DFT results

[r2SCAN with HSE06 band edges] Ni₃Ta₂S₈ (Pbam), Sᵢ center: 0–0 transition energy for hole capture starting from charge state +1 = 0.58 eV, lattice relaxation energy for hole capture by the +1 charge state = 0.21 eV, mean phonon energy ħω for hole capture at q = +1 = 21 meV, lower bound on the HR factor for hole capture at charge +1 = 10.1, classical activation barrier to radiationless hole capture at a centre of charge +1 = 0.16 eV, emission maximum assuming radiative hole capture by a center of charge +1 = 0.37 eV
[r2SCAN with HSE06 band edges] K₂ZrB₂O₆ (R3̄m), Nd_{K} center (remark: further charges may be stable): 0–0 transition energy for hole capture starting from charge state +1 = 4.31 eV, lattice relaxation energy for hole capture by the +1 charge state = 1.05 eV, mean phonon energy ħω for hole capture at q = +1 = 77 meV, lower bound on the HR factor for hole capture at charge +1 = 13.8, classical activation barrier to radiationless hole capture at a centre of charge +1 = 2.52 eV, emission maximum assuming radiative hole capture by a center of charge +1 = 3.26 eV